* In4GeSb2Te (I-42m): r2SCAN + spin-orbit coupling (remark: The undoped crystal's own electrons and holes change the coefficient by 10 μV/K or more up to 10¹⁹ per cm³ at 300 K, up to 10¹⁹ at 600 K and up to 10¹⁹ at 900 K, and the second set's often at heavier doping and lower temperature too. Those values, of which some even have their sign reversed, hang on the gap, and on giving electrons and holes the same relaxation time. r2SCAN usually makes a gap too narrow. HSE06 gives these bands a gap of 0.22 eV) intrinsic carrier conc. (T = 300 K) 2.5e+17 cm⁻³, intrinsic carrier conc. (T = 600 K) 1.3e+18 cm⁻³, intrinsic carrier conc. (T = 900 K) 3.6e+18 cm⁻³
* Sc2GeO5 (C2/c): r²SCAN wavenumber of the most intense Raman band 836 cm⁻¹, percentage share of the strongest Raman line in the spectrum's area 9, Raman efficiency of the strongest peak 37 ×10⁻⁹ per cm per sr, spectrally integrated Raman efficiency (all bands) 410 ×10⁻⁹ per cm per sr, mean ε∞ 3.67